First-principles data

crystal; space group; functional; remark; largest atomic moment [μB]; magnetisation [T]; size of the spin polarisation at Fermi level [%]; lead of parallel spins over the best other order [meV per magnetic atom]
FeNbTe2; P21/c; r²SCAN+rVV10; the magnetic order is undecided; 2.52; 0.24; 32; 1